## low-density a-InGaZnO4 model with ρ = 4.75 g·cm⁻³, O atom (bonded to 1 Ga and 2 Zn at 1.78 to 1.97 Å), defect-free, melt-quenched sample 1
LAK on r2SCAN geometries results
remark: such values missed their lab check; a learned potential made the glass
NQCC C_Q for ¹⁷O: 5.07 MHz

## amorphous In-Ga-Zn-O (In:Ga:Zn = 2:1:3), O atom (bonded to 2 In and 1 Ga at 1.82 to 2.15 Å), defect-free, melt-quenched sample 1
LAK on r2SCAN geometries results
remark: such values missed their lab check; a learned potential made the glass
NQCC C_Q for ¹⁷O: 5.29 MHz

## non-crystalline In-Zn oxide of metal composition In:Zn = 1:3, O atom (bonded to 4 Zn; 3.99 Å from the defect) at interstitial H (charge +1; as a hydroxyl; nearest metals Zn at 2.3 Å, Zn at 2.3 Å, Zn at 2.5 Å, Zn at 2.5 Å and In at 2.6 Å)
DFT-r2SCAN results
remark: such values missed their lab check; a learned potential made the glass
NQCC C_Q for ¹⁷O: 3.14 MHz
η (EFG): 0.36

## amorphous In-Ga-Zn-O (In:Ga:Zn = 2:1:2), O atom (bonded to 2 In and 1 Zn; 2.73 Å from the defect) at an O vacancy holding one H (charge -1; as H on metal; the missing O was bonded to 3 In and 1 Ga; nearest metals Ga at 1.6 Å, In at 2.2 Å, In at 2.4 Å, In at 2.5 Å and Ga at 3.4 Å)
HSE06 on r2SCAN geometries results
remark: such values missed their lab check; a learned potential made the glass; the structure isn't a minimum in HSE06; it may ionize in a larger cell; metals trap two of the electrons, and in HSE06 such forms are almost never as stable as charge +1
NQCC C_Q for ¹⁷O: 4.69 MHz